First-principles data

δ-TiH2 (#225), oxygen atom occupying a hydrogen lattice site (OH), 1 in 16 by SevenNet-l3i5 (machine-learned potential) => substitutional energy -3.09 eV
Pd (001) (#225), 13.8 Å film by EAM (force field) => surface formation energy 1.36 J m-2 [experimental value: Pd (fcc, Fm-3m): mean surface energy = 2.1 J/m²]
3C-Ag, substitutional lithium dopant (LiAg), 12.5% Li by DFT-PBEsol => density of electronic states g(E) within roughly 0.4 eV on either side of the Fermi level 0.295 states/eV per atom
ZnSiN2 (P3m1), (11-20) surface, 4.6 Å film by DFT (LDA) => ionization energy 5.94 eV